Calculated properties

[DFT (LDA)] NaKRbAs [F-43m]: volume per atom = 27.5 A^3/atom
[DFT-PBEsol] AgAuZr2 [P4mm]: resistivity ρ at 300 K = 14.9 micro-ohm cm
[DFT (r2SCAN)] AuIn3O6 [P-1]: density ρ = 8.563 g/cm³, mean distance to the closest neighbouring atom = 2.070 Å, cell length a = 3.349 Å, cell length b = 5.414 Å, c = 6.964 Å, average bond length from In to its 6 closest atoms = 2.217 Å
[optB88-vdW] ZnGe2 [Fm-3m]: ΔH_f = 0.23 eV/atom
[DFT (LDA)] ZnSn4Se5 [I4]: ΔH_f = -0.41 eV/atom
[BEEF-vdW] AlCoBa2 [R3m]: mean density of states in a window of roughly ±0.2 eV centred on E_F = 1.204 states/eV per atom, avg. Fermi velocity v_F = 2.060 10⁵ m/s
[MACE-MPA-0 (machine-learned potential)] Ag4NaBr5 [I4/mmm], (001) in-plane biaxial strain of -0.8% (remark: without LO-TO splitting): highest optical phonon frequency at Γ = 156 cm^-1
[DFT (r2SCAN)] Pt2PdCs2Se4 [Fmmm]: density ρ = 6.668 g/cm³, mean distance to the closest neighbouring atom = 2.750 Å, cell length a = 6.728 Å, cell length b = 11.16 Å, c = 14.30 Å, average bond length from Pt to its 4 closest atoms = 2.473 Å
[optB88-vdW] Mo2Nb2Se5Te3 [P3m1]: total magnetic moment per atom = 0.05 μB per atom
[HISS] Sn2AuInNi2 [P-4m2]: mean density of states in a window of roughly ±0.2 eV centred on E_F = 0.352 states/eV per atom
[r²SCAN+SOC] Cu2Ru [Cmcm]: mean density of states in a window of roughly ±0.4 eV centred on E_F = 0.939 states/eV per atom
[r²SCAN+D3(BJ)] ZrYC2 [P4/mmm], lattice fixed to that of YZrN2: mean density of states in a window of roughly ±0.2 eV centred on E_F = 0.385 states/eV per atom, avg. Fermi velocity v_F = 6.764 10⁵ m/s, ħω_p (directional average) = 6.180 eV, in-plane Drude plasma frequency = 6.222 eV, ħω_p,c = 6.094 eV, directionally averaged resistivity–mean free path product = 9.286 10⁻¹⁶ Ω m²
[vdW-DF3-opt2] WSiC2 [Pmc2_1], lattice fixed to that of TiSiC2: mean density of states in a window of roughly ±0.2 eV centred on E_F = 0.340 states/eV per atom
[DFT (r2SCAN)] zinc metavanadate [Amm2], 2 GPa: ⟨ε_∞⟩ = 3.847, mean long-wavelength refractive index = 1.962
[PET-OMat-S (machine-learned potential)] ZnCs2GeTe4 [I-42m]: B_0 = 15 GPa
[optB86b-vdW] ReMo2SSe5 [Cm]: mean density of states in a window of roughly ±0.2 eV centred on E_F = 0.530 states/eV per atom